First-principles data

* antifluorite K2S: PBE lowest q = 0 optical phonon frequency ν_opt (minus sign if imaginary) 123.5 1/cm, mean electronic dielectric constant ε_∞ 3.100, polarization-averaged long-wavelength refractive index 1.761, extraordinary minus ordinary refractive index 0.000